Relaxed structures from a DFT study of interstitial O near the interface of Al2O3 on GaN(0001)

They can include metastable forms and reference structures, such as a clean host or a free molecule. Learned potentials proposed many of the starting structures, and made any amorphous part.

A periodic cell (Al52Ga75H4N75O80, charge -2), relaxed in HSE06:
286
Lattice="11.4785 0 0 -0.4415 11.47 0 -0.3313 -0.3754 23.6772" pbc="T T T"
N 3.484 0.927 0.028
N 5.652 3.265 0.036
N 11.006 4.813 0.035
N 8.796 2.464 0.118
N 2.564 4.027 0.113
N 7.919 5.518 0.06
N 7.021 8.559 0.143
N 3.941 9.382 0.146
N 0.838 10.161 0.136
N 6.585 0.187 0.228
N 0.384 1.719 0.209
N 4.793 6.28 0.194
N 1.726 7.096 0.242
N 10.123 7.859 0.223
N 9.215 10.888 0.256
Ga 5.217 1.508 0.695
Ga 2.202 2.221 0.723
Ga 10.529 3.06 0.727
Ga 7.419 3.756 0.676
Ga 9.652 6.028 0.74
Ga 8.354 0.733 0.824
Ga 4.351 4.491 0.762
Ga 1.247 5.274 0.762
Ga 6.603 6.762 0.764
Ga 3.525 7.6 0.796
Ga 0.391 8.39 0.822
Ga 8.748 9.079 0.843
Ga 5.708 9.831 0.78
Ga 2.622 10.659 0.759
Ga 10.992 11.391 0.83
N 5.226 1.466 2.686
N 2.147 2.228 2.695
N 10.54 3.007 2.703
N 7.437 3.752 2.684
N 4.34 4.514 2.731
N 1.258 5.294 2.725
N 9.656 6.046 2.719
N 6.566 6.808 2.732
N 3.471 7.59 2.747
N 5.683 9.874 2.738
N 2.587 10.649 2.726
N 8.327 0.708 2.763
N 0.389 8.361 2.764
N 8.765 9.109 2.781
N 10.981 11.41 2.765
Ga 8.768 2.505 3.349
Ga 5.678 3.243 3.333
Ga 7.887 5.526 3.337
Ga 4.795 6.3 3.348
Ga 6.545 0.201 3.352
Ga 3.469 0.965 3.35
Ga 0.382 1.737 3.36
Ga 2.575 4.01 3.353
Ga 10.975 4.781 3.366
Ga 1.706 7.069 3.377
Ga 10.095 7.824 3.371
Ga 6.993 8.592 3.378
Ga 3.91 9.378 3.364
Ga 0.832 10.141 3.393
Ga 9.208 10.9 3.389
N 6.539 0.202 5.308
N 3.445 0.965 5.311
N 0.369 1.725 5.319
N 8.764 2.492 5.313
N 5.663 3.25 5.298
N 2.558 4.014 5.316
N 10.965 4.776 5.326
N 7.875 5.543 5.297
N 4.78 6.315 5.307
N 1.687 7.067 5.331
N 10.085 7.831 5.325
N 6.987 8.612 5.329
N 3.89 9.38 5.319
N 0.808 10.133 5.341
N 9.204 10.903 5.339
Ga 8.306 0.707 5.948
Ga 5.21 1.471 5.946
Ga 7.43 3.764 5.936
Ga 4.331 4.527 5.924
Ga 6.552 6.818 5.935
Ga 3.453 7.591 5.947
Ga -0.067 -0.055 5.979
Ga 2.126 2.235 5.973
Ga 10.527 2.994 5.97
Ga 1.243 5.287 5.982
Ga 9.633 6.047 5.953
Ga 0.366 8.345 5.972
Ga 8.763 9.111 5.957
Ga 5.656 9.891 5.951
Ga 2.569 10.655 5.97
N -0.065 -0.061 7.935
N 8.294 0.698 7.899
N 5.183 1.474 7.894
N 2.108 2.239 7.933
N 10.525 2.985 7.929
N 7.421 3.767 7.884
N 4.313 4.539 7.87
N 9.617 6.042 7.901
N 6.548 6.836 7.881
N 3.434 7.599 7.896
N 0.355 8.337 7.923
N 8.768 9.111 7.903
N 5.635 9.903 7.898
N 2.546 10.658 7.919
N 1.224 5.287 7.95
Ga 8.743 2.482 8.527
Ga 5.64 3.264 8.494
Ga 7.852 5.552 8.549
Ga 4.775 6.325 8.491
Ga 6.98 8.637 8.505
Ga 3.867 9.385 8.546
Ga 9.195 10.904 8.544
Ga 6.516 0.22 8.552
Ga 3.424 0.966 8.585
Ga 0.359 1.71 8.618
Ga 2.57 4.016 8.567
Ga 10.916 4.779 8.585
Ga 1.682 7.079 8.575
Ga 10.071 7.809 8.567
Ga 0.798 10.109 8.593
N 5.625 3.284 10.411
N 4.78 6.346 10.411
N 6.976 8.689 10.432
N 6.48 0.257 10.501
N 3.382 0.97 10.537
N 8.735 2.483 10.459
N 2.584 4.025 10.533
N 10.876 4.776 10.55
N 7.813 5.554 10.503
N 1.691 7.061 10.542
N 10.058 7.774 10.508
N 3.839 9.395 10.489
N 0.796 10.053 10.545
N 9.203 10.91 10.48
N 0.348 1.692 10.605
Ga 7.382 3.744 11.047
Ga 8.279 0.697 11.145
Ga 10.464 2.968 11.148
Ga 4.376 4.584 11.086
Ga 1.207 5.272 11.075
Ga 6.514 6.888 11.07
Ga 3.476 7.597 11.109
Ga 8.764 9.128 11.058
Ga 5.619 9.931 11.079
Ga -0.082 -0.14 11.211
Ga 5.147 1.547 11.156
Ga 2.115 2.267 11.248
Ga 0.327 8.265 11.233
Ga 2.523 10.653 11.199
Ga 9.532 6.044 11.285
H 8.343 0.655 12.682
O 6.59 7.403 12.822
O 4.817 1.946 12.906
O 7.285 3.375 12.858
O 4.747 4.774 12.923
O 1.005 5.169 12.892
O 3.829 7.452 12.908
O 9.05 8.985 12.879
O 5.277 9.947 12.893
O -0.299 10.863 12.997
O 1.791 2.556 13.091
O 10.347 3.033 13.062
O 9.015 6.118 13.116
O 0.174 7.947 13.098
O 2.525 10.914 13.082
Al 5.565 3.304 13.743
Al 8.147 7.686 13.683
Al 0.421 3.706 13.849
Al 5.258 8.322 13.827
Al 8.679 2.884 13.863
Al 10.569 9.349 13.918
Al 3.969 6.016 13.985
Al 4.111 10.816 13.952
Al 0.781 6.51 14.115
Al 1.51 -0.143 14.245
Al 2.728 2.506 14.628
O 8.572 1.319 14.734
O -0.361 5.107 14.863
Al 9.265 5.702 14.941
O 2.443 6.036 14.868
O 6.895 8.63 14.852
O 5.42 0.435 15.015
O 4.075 3.623 15.008
O 5.088 6.852 15.023
O 4.116 9.349 14.984
O 0.274 0.9 15.097
O 9.41 7.573 15.093
O 0.611 9.825 15.066
O 9.379 10.236 15.131
O 6.576 2.937 15.22
O 8.876 3.982 15.168
O 2.904 0.84 15.254
Al 10.039 0.484 15.364
O 1.267 3.194 15.452
Al 6.935 1.137 15.586
O 7.437 5.896 15.713
O 0.548 7.242 15.697
Al 7.926 9.614 15.924
Al 6.443 7.317 16.134
Al 7.4 4.176 16.301
Al 0.721 8.784 16.418
Al 4.409 0.842 16.514
O 7.213 11.08 16.531
Al 2.073 6.458 16.617
Al 0.509 1.905 16.654
Al 4.277 4.027 16.736
Al -0.245 4.925 16.661
Al 3.909 9.105 16.688
O 10.236 1.244 16.917
O 9.685 5.753 16.887
Al 9.509 7.542 17.025
O 2.371 8.247 17.043
O 7.877 8.274 17.099
O 6.074 1.389 17.2
O 3.78 2.408 17.308
O 10.671 8.913 17.326
O 5.886 4.475 17.381
O 3.242 5.303 17.438
O 5.213 8.026 17.354
O 3.872 10.734 17.428
O -0.257 3.387 17.513
O 0.736 5.887 17.72
O 8.45 3.754 17.78
Al 9.535 2.399 18.045
Al 7.066 0.314 18.081
O 1.365 1.43 18.174
Al 9.06 5.278 18.712
O 8.424 1.123 18.787
O 9.662 7.05 18.888
Al 3.449 2.421 19.042
Al 10.337 9.315 19.038
O 1.957 10.094 19.049
Al 5.093 7.644 19.089
Al 5.938 4.622 19.185
O 5.822 10.708 19.215
Al 0.348 3.309 19.35
O 2.186 3.675 19.349
Al 3.787 10.582 19.333
Al 1.537 0.108 19.361
Al 2.976 5.333 19.372
O 8.711 10.071 19.352
O -0.584 10.982 19.362
O 10.512 2.113 19.547
O 4.728 5.966 19.463
Al -0.035 6.52 19.477
O 10.656 4.776 19.573
O 3.806 8.698 19.634
Al 9.839 0.432 19.658
O 3.398 0.783 19.691
O 4.912 3.27 19.727
O 7.554 5.157 19.733
O 1.871 6.65 19.702
O 0.143 8.335 19.715
Al 1.942 8.442 19.726
Al 7.096 9.677 19.833
O 6.543 8.057 19.939
O 1.525 -0.045 21.316
O 0.605 3.514 21.306
O 3.135 5.083 21.349
O 3.903 10.651 21.328
O 9.335 0.592 21.412
O 6.758 2.06 21.424
O 10.897 6.315 21.442
O 1.925 8.742 21.549
Al 5.301 2.967 21.622
O 8.982 3.836 21.599
O 5.873 4.771 21.618
O 7.316 9.723 21.612
Al 3.209 0.541 21.712
O 3.506 2.343 21.66
Al 10.665 4.529 21.712
Al 7.66 5.127 21.661
O 8.116 6.916 21.72
O 10.198 9.284 21.695
O 4.883 7.632 21.797
Al 8.393 2.117 21.896
Al 2.28 3.643 21.894
Al 6.696 8.043 21.866
Al 3.652 8.993 21.915
Al 0.535 9.804 21.921
Al 4.535 5.889 21.997
Al 9.776 7.503 22.039
Al 8.841 10.439 22.105
H 6.275 -0.19 22.885
H 0.065 1.308 22.867
H 1.366 6.757 22.9

A periodic cell (Al52Ga75H4N75O80, charge +1, net moment 1 μB), relaxed in HSE06:
286
Lattice="11.4785 0 0 -0.4415 11.47 0 -0.3313 -0.3754 23.6772" pbc="T T T"
N 0.791 10.093 0.045
N 8.736 2.462 0.125
N 2.526 4.015 0.087
N 10.949 4.794 0.127
N 7.855 5.504 0.052
N 6.532 0.18 0.241
N 0.331 1.696 0.202
N 4.742 6.272 0.166
N 6.955 8.561 0.163
N 3.894 9.37 0.179
N 1.677 7.071 0.263
N 10.037 7.839 0.312
N 9.149 10.895 0.3
Ga 5.149 1.492 0.667
Ga 2.153 2.205 0.698
Ga 7.349 3.745 0.67
Ga 2.539 10.634 0.735
Ga 10.471 3.02 0.769
Ga 4.307 4.481 0.751
Ga 1.218 5.251 0.798
Ga 9.571 6.009 0.802
Ga 6.547 6.757 0.768
Ga 3.476 7.582 0.812
Ga 0.336 8.367 0.837
Ga 5.655 9.835 0.818
Ga 10.963 11.344 0.797
Ga 8.293 0.738 0.853
Ga 8.676 9.091 0.89
N 5.178 1.455 2.668
N 2.107 2.216 2.677
N 10.498 2.986 2.727
N 7.389 3.742 2.68
N 4.301 4.504 2.719
N 1.223 5.276 2.748
N 6.523 6.798 2.736
N 2.536 10.634 2.71
N 10.951 11.387 2.745
N 8.282 0.704 2.785
N 9.607 6.026 2.76
N 3.433 7.574 2.757
N 0.349 8.343 2.777
N 8.716 9.102 2.816
N 5.64 9.866 2.763
Ga 3.426 0.947 3.338
Ga 5.635 3.228 3.331
Ga 6.501 0.196 3.363
Ga 0.35 1.71 3.357
Ga 8.723 2.499 3.366
Ga 2.544 3.989 3.361
Ga 10.939 4.762 3.389
Ga 7.836 5.511 3.359
Ga 4.758 6.285 3.359
Ga 1.67 7.055 3.394
Ga 10.054 7.813 3.39
Ga 6.95 8.578 3.403
Ga 3.863 9.368 3.369
Ga 0.792 10.124 3.402
Ga 9.177 10.895 3.395
N 6.51 0.197 5.317
N 3.414 0.953 5.302
N 0.342 1.71 5.318
N 8.734 2.49 5.324
N 5.634 3.243 5.296
N 2.534 4.002 5.324
N 10.938 4.767 5.346
N 7.841 5.533 5.315
N 4.752 6.306 5.318
N 1.659 7.059 5.346
N 10.056 7.822 5.344
N 6.959 8.6 5.349
N 3.858 9.371 5.325
N 0.778 10.121 5.349
N 9.181 10.895 5.345
Ga 5.174 1.467 5.943
Ga 4.305 4.519 5.937
Ga 11.384 -0.064 5.994
Ga 8.284 0.702 5.951
Ga 2.095 2.222 5.977
Ga 10.502 2.982 5.981
Ga 7.397 3.757 5.954
Ga 1.218 5.281 5.997
Ga 9.601 6.042 5.972
Ga 6.521 6.811 5.959
Ga 3.424 7.584 5.96
Ga 0.336 8.338 5.993
Ga 8.736 9.108 5.976
Ga 5.625 9.884 5.957
Ga 2.536 10.648 5.977
N -0.078 -0.072 7.948
N 8.296 0.692 7.897
N 5.165 1.471 7.886
N 2.09 2.228 7.936
N 10.515 2.973 7.937
N 7.405 3.76 7.902
N 4.305 4.532 7.884
N 9.596 6.04 7.92
N 6.532 6.829 7.904
N 3.423 7.592 7.909
N 0.341 8.33 7.945
N 8.756 9.107 7.925
N 5.627 9.895 7.903
N 2.526 10.651 7.925
N 1.212 5.286 7.965
Ga 6.516 0.223 8.522
Ga 8.735 2.473 8.538
Ga 5.63 3.249 8.509
Ga 4.764 6.318 8.511
Ga 6.974 8.627 8.526
Ga 3.857 9.382 8.544
Ga 3.413 0.956 8.586
Ga 0.347 1.693 8.637
Ga 2.561 4.002 8.563
Ga 10.901 4.769 8.585
Ga 7.836 5.543 8.575
Ga 1.676 7.08 8.595
Ga 10.06 7.803 8.597
Ga 0.783 10.101 8.618
Ga 9.19 10.897 8.573
N 6.504 0.278 10.449
N 5.623 3.265 10.435
N 4.777 6.342 10.44
N 3.387 0.967 10.536
N 8.735 2.482 10.467
N 2.587 4.013 10.524
N 10.869 4.772 10.542
N 7.799 5.552 10.535
N 10.06 7.773 10.544
N 6.976 8.684 10.46
N 3.847 9.407 10.484
N 9.21 10.905 10.512
N 0.344 1.671 10.628
N 1.707 7.074 10.573
N 0.79 10.046 10.573
Ga 1.209 5.268 11.038
Ga 5.629 9.976 11.022
Ga 5.161 1.516 11.135
Ga 10.464 2.962 11.143
Ga 7.382 3.734 11.07
Ga 4.373 4.568 11.074
Ga 6.508 6.895 11.109
Ga 3.497 7.625 11.116
Ga 8.765 9.133 11.101
Ga 8.28 0.7 11.161
Ga 2.111 2.256 11.237
Ga 2.52 10.651 11.202
Ga -0.081 -0.161 11.282
Ga 9.531 6.037 11.29
Ga 0.327 8.266 11.273
H 8.315 0.645 12.698
O 0.995 5.154 12.837
O 5.344 10.178 12.833
O 7.3 3.334 12.879
O 4.808 4.724 12.922
O 6.566 7.428 12.888
O 4.015 7.572 12.917
O 9.037 8.991 12.928
O 4.907 1.741 12.954
O 1.831 2.564 13.084
O 10.368 3.027 13.063
O 9 6.125 13.129
O -0.283 10.79 13.074
O 2.529 10.904 13.066
O 0.193 7.931 13.159
Al 8.155 7.675 13.704
Al 5.33 8.623 13.731
Al 5.595 3.208 13.765
Al 0.453 3.702 13.776
Al 8.714 2.899 13.89
Al 4.125 6.075 13.868
Al 4.148 11.139 13.887
Al 10.568 9.284 14.031
Al 0.827 6.498 14.069
Al 1.12 11.201 14.292
Al 2.729 2.462 14.633
O 2.514 6.119 14.601
O 8.653 1.334 14.762
O -0.327 5.173 14.78
Al 9.337 5.728 14.921
O 6.86 8.605 14.906
O 4.27 9.522 14.925
O 4.129 3.503 15.009
O 5.551 0.503 15.092
O 9.505 7.613 15.077
O 0.397 0.841 15.165
O 3.041 0.782 15.188
O 8.952 4.019 15.188
O 0.678 9.722 15.19
O 9.412 10.245 15.211
O 6.653 2.976 15.252
Al 10.131 0.5 15.381
O 1.255 3.226 15.422
O 4.835 6.613 15.415
Al 7.049 1.185 15.646
O 7.508 5.939 15.713
O 0.563 7.249 15.861
Al 7.939 9.621 15.966
Al 6.452 7.294 16.19
Al 7.471 4.214 16.32
Al 2.979 6.501 16.277
Al 4.524 0.865 16.543
Al -0.073 4.89 16.524
Al 4.096 9.237 16.627
O 7.27 11.094 16.59
Al 0.586 1.937 16.676
Al 4.42 3.918 16.734
O 1.118 6.227 16.727
Al 0.977 8.944 16.741
O 2.69 8.19 16.788
O 10.306 1.409 16.874
O 9.904 5.815 16.934
Al 9.609 7.583 16.994
O 7.961 8.256 17.1
O 6.182 1.461 17.259
O 3.825 2.356 17.312
O 5.968 4.482 17.417
O 3.312 5.166 17.416
O 5.338 8.137 17.382
O 10.761 8.858 17.423
O 3.985 10.785 17.486
O -0.041 3.505 17.576
O 8.558 3.84 17.778
Al 7.168 0.37 18.116
O 1.522 1.36 18.097
Al 9.588 2.461 18.067
O 1.53 9.786 18.406
Al 9.1 5.351 18.711
O 8.508 1.196 18.801
Al 3.307 2.324 19
O 9.686 7.155 18.991
Al 5.056 7.711 19.084
Al 10.3 9.333 19.072
Al 1.551 -0.072 19.152
Al 5.895 4.648 19.233
Al 2.921 5.327 19.328
O 5.92 10.79 19.275
O -0.62 11.028 19.29
Al 0.312 3.457 19.442
O 2.128 3.674 19.354
O 4.645 6.034 19.424
O 1.627 6.638 19.406
O 8.702 10.113 19.38
Al 4.103 10.657 19.383
O 10.579 2.179 19.549
O 10.706 4.932 19.532
O 3.729 8.829 19.465
O 3.388 0.594 19.607
Al 1.913 8.443 19.621
Al 9.876 0.495 19.706
O 4.805 3.278 19.694
O 7.552 5.192 19.722
Al -0.222 6.663 19.848
Al 7.129 9.679 19.88
O 6.49 8.098 19.959
O 0.078 8.501 20.083
O 1.582 -0.311 21.121
O 0.543 3.615 21.345
O 3.035 5.148 21.289
O 3.972 10.629 21.341
O 9.322 0.626 21.436
O 6.726 2.092 21.372
O 5.803 4.781 21.531
O 2.016 8.624 21.46
O 3.396 2.284 21.552
Al 5.235 2.945 21.558
O 8.957 3.854 21.607
Al 7.604 5.132 21.646
O 10.779 6.332 21.59
Al 3.147 0.452 21.665
O 8.015 6.923 21.745
O 7.247 9.753 21.65
O 4.824 7.647 21.756
O 10.03 9.264 21.782
Al 0.466 9.581 21.76
Al 8.344 2.133 21.909
Al 2.243 3.654 21.868
Al 10.603 4.525 21.905
Al 6.624 8.07 21.896
Al 4.469 5.902 21.97
Al 3.642 8.999 21.987
Al 9.619 7.535 22.161
Al 8.765 10.474 22.155
H 6.236 -0.224 22.899
H -0.025 1.303 22.86
H 1.339 6.726 22.922
N 3.082 0.52 23.655
N 5.252 2.874 23.662

A periodic cell (Al52Ga75H4N75O79), relaxed in r2SCAN:
285
Lattice="11.4785 0 0 -0.4415 11.47 0 -0.3313 -0.3754 23.6772" pbc="T T T"
N 3.446 0.901 0.009
N 5.62 3.244 0.019
N 8.766 2.454 0.124
N 2.535 4.024 0.108
N 10.969 4.799 0.118
N 7.88 5.498 0.064
N 0.811 10.117 0.101
N 6.553 0.174 0.229
N 0.354 1.7 0.208
N 4.761 6.265 0.2
N 6.984 8.555 0.153
N 3.907 9.362 0.181
N 1.693 7.077 0.273
N 10.067 7.841 0.305
N 9.169 10.887 0.288
Ga 5.179 1.488 0.69
Ga 2.177 2.208 0.712
Ga 7.382 3.738 0.69
Ga 8.315 0.73 0.848
Ga 10.497 3.024 0.766
Ga 4.327 4.471 0.77
Ga 1.232 5.259 0.807
Ga 9.598 6.012 0.804
Ga 6.571 6.755 0.778
Ga 3.494 7.58 0.829
Ga 5.676 9.825 0.802
Ga 2.574 10.641 0.761
Ga 10.974 11.359 0.818
Ga 0.359 8.375 0.85
Ga 8.699 9.085 0.89
N 5.207 1.455 2.682
N 2.129 2.22 2.688
N 10.52 2.991 2.726
N 7.418 3.742 2.692
N 4.325 4.502 2.735
N 6.548 6.801 2.743
N 2.562 10.638 2.731
N 8.303 0.704 2.781
N 1.242 5.283 2.757
N 9.631 6.032 2.762
N 3.453 7.577 2.772
N 0.37 8.348 2.79
N 8.74 9.103 2.818
N 5.665 9.867 2.753
N 10.966 11.395 2.762
Ga 3.451 0.957 3.345
Ga 5.66 3.229 3.339
Ga 6.525 0.194 3.366
Ga 0.371 1.721 3.361
Ga 8.747 2.497 3.369
Ga 2.564 3.994 3.364
Ga 10.958 4.766 3.388
Ga 7.859 5.514 3.361
Ga 4.781 6.286 3.362
Ga 1.69 7.061 3.402
Ga 10.075 7.818 3.395
Ga 6.969 8.584 3.401
Ga 3.892 9.372 3.371
Ga 0.814 10.132 3.406
Ga 9.192 10.899 3.398
N 6.535 0.198 5.322
N 3.442 0.964 5.308
N 0.366 1.721 5.323
N 8.758 2.488 5.331
N 5.661 3.245 5.305
N 2.558 4.006 5.327
N 10.959 4.769 5.346
N 7.866 5.536 5.318
N 4.78 6.309 5.322
N 3.891 9.376 5.327
N 9.198 10.902 5.348
N 1.683 7.064 5.36
N 10.08 7.827 5.355
N 6.982 8.607 5.35
N 0.802 10.129 5.361
Ga 5.206 1.468 5.947
Ga 7.425 3.757 5.949
Ga 4.332 4.52 5.931
Ga 3.458 7.589 5.947
Ga -0.078 -0.052 5.976
Ga 8.303 0.702 5.961
Ga 2.123 2.227 5.976
Ga 10.523 2.985 5.979
Ga 1.241 5.275 5.983
Ga 9.626 6.038 5.961
Ga 6.551 6.815 5.952
Ga 0.362 8.343 5.986
Ga 8.757 9.115 5.965
Ga 5.655 9.889 5.964
Ga 2.574 10.656 5.957
N -0.069 -0.049 7.934
N 8.309 0.693 7.917
N 5.196 1.475 7.896
N 2.115 2.235 7.941
N 10.531 2.984 7.943
N 7.431 3.765 7.901
N 4.326 4.54 7.881
N 9.622 6.037 7.917
N 6.567 6.84 7.902
N 3.456 7.602 7.904
N 8.777 9.12 7.921
N 5.653 9.903 7.917
N 2.572 10.667 7.907
N 1.232 5.28 7.96
N 0.367 8.343 7.971
Ga 8.749 2.477 8.538
Ga 5.653 3.259 8.497
Ga 4.799 6.325 8.494
Ga 1.719 7.058 8.533
Ga 10.05 7.805 8.542
Ga 6.997 8.64 8.527
Ga 3.884 9.395 8.543
Ga 0.823 10.162 8.536
Ga 6.528 0.228 8.557
Ga 3.445 0.971 8.581
Ga 0.365 1.713 8.622
Ga 2.586 4.01 8.561
Ga 10.922 4.774 8.588
Ga 7.858 5.545 8.565
Ga 9.207 10.907 8.574
N 5.647 3.281 10.418
N 4.812 6.356 10.416
N 6.503 0.274 10.507
N 3.41 0.976 10.535
N 8.746 2.477 10.473
N 2.605 4.033 10.532
N 7.839 5.554 10.527
N 10.075 7.77 10.534
N 7.025 8.693 10.465
N 3.867 9.413 10.489
N 0.838 10.125 10.511
N 9.237 10.91 10.525
N 0.363 1.689 10.616
N 10.894 4.772 10.56
N 1.726 7.06 10.564
Ga 0.368 8.335 10.833
Ga 10.473 2.958 11.142
Ga 7.399 3.741 11.058
Ga 4.403 4.585 11.061
Ga 1.222 5.256 11.073
Ga 6.547 6.892 11.095
Ga 3.528 7.623 11.098
Ga 8.801 9.145 11.131
Ga 5.659 9.947 11.063
Ga 8.293 0.7 11.175
Ga 5.164 1.554 11.168
Ga 2.138 2.262 11.22
Ga 2.572 10.673 11.22
Ga -0.056 -0.124 11.266
Ga 9.554 6.015 11.309
H 8.351 0.63 12.708
O 4.798 1.957 12.93
O 7.301 3.36 12.874
O 4.821 4.776 12.893
O 1.005 5.106 12.893
O 6.667 7.412 12.853
O 3.929 7.504 12.885
O 5.375 9.993 12.879
O 9.215 8.956 12.952
O -0.193 10.81 13.043
O 1.816 2.515 13.056
O 10.344 2.991 13.064
O 9.072 6.122 13.146
O 2.578 10.913 13.1
Al 8.224 7.696 13.724
Al 5.604 3.304 13.751
Al 0.431 3.585 13.821
Al 5.341 8.376 13.823
Al 8.69 2.87 13.885
Al 4.087 6.046 13.897
Al 4.189 10.857 13.92
Al 10.642 9.439 14.091
Al 0.839 6.262 14.232
O 0.272 7.898 14.238
Al 1.582 -0.103 14.331
Al 2.812 2.525 14.555
O 8.586 1.314 14.769
O -0.391 5.058 14.847
O 2.543 6.065 14.771
O 6.946 8.642 14.877
O 5.448 0.467 15.026
O 4.128 3.654 15.002
Al 9.251 5.672 14.968
O 5.11 6.856 15.04
O 4.233 9.395 14.951
O 0.297 1.009 15.063
O 2.942 0.883 15.25
O 8.865 3.971 15.198
O 9.342 7.5 15.211
O 9.417 10.283 15.24
O 6.582 2.937 15.251
O 0.647 10 15.315
Al 10.091 0.56 15.405
O 1.364 3.249 15.388
Al 6.954 1.145 15.622
O 7.448 5.88 15.825
Al 7.932 9.642 15.975
Al 0.717 8.473 16.147
Al 6.462 7.326 16.161
Al 7.39 4.156 16.347
Al 4.414 0.849 16.516
O 0.778 6.51 16.539
Al 2.544 6.467 16.492
Al -0.148 5.012 16.62
Al 3.961 9.166 16.638
O 7.198 11.09 16.569
Al 0.614 2.02 16.663
Al 4.331 3.953 16.748
O 2.462 8.226 16.737
O 10.299 1.462 16.891
O 9.762 5.733 16.992
Al 9.437 7.501 17.089
O 6.079 1.413 17.233
O 7.853 8.315 17.173
O 3.775 2.386 17.31
O 5.201 8.011 17.339
O 10.773 8.698 17.288
O 5.887 4.451 17.433
O 3.891 10.748 17.43
O 3.218 5.199 17.458
O 0.083 3.585 17.559
O 8.463 3.755 17.809
Al 7.019 0.295 18.117
Al 9.437 2.36 18.099
O 1.466 1.433 18.155
Al 9.05 5.27 18.741
O 8.418 1.072 18.8
Al 10.359 9.331 18.936
Al 3.355 2.368 19.028
O 9.604 7.099 18.981
O 1.934 10.028 18.987
Al 5.085 7.616 19.075
Al 5.889 4.597 19.248
O 5.807 10.65 19.226
O -0.594 11.014 19.204
Al 1.547 0.063 19.299
O 8.732 10.048 19.332
Al 3.77 10.524 19.333
Al 0.315 3.397 19.405
O 2.157 3.674 19.428
Al 2.909 5.327 19.423
O 1.609 6.592 19.388
O 10.505 2.155 19.516
O 10.683 4.888 19.528
O 4.653 5.953 19.453
O 3.743 8.614 19.54
Al 9.854 0.416 19.674
O 3.386 0.728 19.705
O 4.841 3.237 19.734
Al 1.9 8.407 19.697
O 7.529 5.142 19.751
Al -0.257 6.641 19.802
Al 7.116 9.624 19.808
O 6.526 8.015 19.935
O 0.066 8.452 19.926
O 1.484 -0.151 21.26
O 0.537 3.562 21.34
O 3.017 5.183 21.343
O 3.852 10.578 21.316
O 9.343 0.59 21.414
O 6.747 2.062 21.395
O 1.93 8.602 21.533
Al 5.257 2.923 21.614
O 8.969 3.836 21.608
O 5.807 4.757 21.587
O 10.803 6.322 21.562
O 7.283 9.719 21.595
Al 3.154 0.496 21.694
O 3.438 2.33 21.658
Al 7.611 5.114 21.681
O 8.051 6.902 21.749
O 4.846 7.626 21.789
O 10.099 9.264 21.779
Al 0.48 9.678 21.849
Al 8.373 2.107 21.909
Al 2.239 3.656 21.887
Al 10.619 4.511 21.891
Al 6.647 8.048 21.877
Al 4.485 5.89 22.012
Al 3.613 8.955 21.979
Al 8.786 10.444 22.142
Al 9.659 7.529 22.152
H 6.255 -0.214 22.884
H 0.019 1.291 22.863
H 1.356 6.742 22.93
